Calculated properties

## gas-phase dissociation Rh(EtCp) → Rh + EtCp
CCSD(T)//ωB97X-D3(BJ) results
remark: not checked against measurements; a ground state's spin is unsure; an atom's spin-orbit lowering may be too small
bond dissociation energy D_0: 3.28 eV

## Eu:ZrO2 in the antipolar Pbca phase, 12.5 cation% Eu, with compensating V_O on 3.12% of O sites, stress-free, one quasi-random Zr28Eu4O62 cell
HSE06 on r2SCAN+rVV10 geometries results
remark: not checked against measurements; a more distorted form of the stress-free polar phase is lower
ΔE relative to the polar Pca2_1 phase: -8.2 meV per formula unit